{"compound": "SiH3(NiPr2) adsorbed on bare monoclinic HfO2(-111)", "system": "coverage 0.76 per nm², intact", "method": "HSE06-D3//r2SCAN+rVV10", "remark": "not checked against measurements; at best metastable, as a reacted form is lower in r2SCAN+rVV10", "energy of adsorption, negative when adsorption is favorable [eV]": -1.55}
{"compound": "N₂H₄ adsorbate on Ru(10-11)", "method": "optB88-vdW//rev-vdW-DF2", "remark": "the same calculation in rev-vdW-DF2 missed its lab check on binding energies", "adsorption Gibbs free energy ΔG_ads(T, p) at T = 200 °C and p = 10 Pa, harmonic approximation [eV]": -0.50, "adsorption Gibbs free energy ΔG_ads(T, p) at T = 300 °C and p = 10 Pa, harmonic approximation [eV]": -0.24, "adsorption Gibbs free energy ΔG_ads(T, p) at T = 400 °C and p = 10 Pa, harmonic approximation [eV]": 0.01}
{"compound": "H_i near the SiO₂/4H-SiC interface, polar (0001) and (000-1) faces", "system": "1.0 Å into the 4H-SiC from interface 1, the Si face, (0001), of 4H-SiC against SiO2, bonded to 1 C + 1 Si at charge +1, bonded to 3 Si at charge -1, Fermi level at the VBM of 4H-SiC, against H2 molecules", "method": "DFT-HSE06", "remark": "one site in one model; not checked against measurements", "formation energy for a defect charge of +1 [eV]": 0.33, "formation energy for a defect charge of 0 [eV]": 2.83}
{"compound": "non-crystalline InGaZnO₄", "system": "H atom (neighbours Ga at 1.60 Å (which has 3 O), Zn at 2.00 Å (3 O), In at 2.40 Å (4 O); nearest O at 2.65 and 2.66 Å) at an O vacancy holding one H (charge +1; as H on metal; the missing O was bonded to 1 In, 1 Ga and 1 Zn; nearest metals Ga at 1.7 Å, Zn at 2.1 Å, In at 2.3 Å, Zn at 2.8 Å and Zn at 3.0 Å)", "method": "HSE06 on r2SCAN geometries", "remark": "such values missed their lab check, which had only other elements; a learned potential made the glass", "²H C_Q [MHz]": 0.071, "asymmetry parameter η of the electric field gradient tensor": 0.26}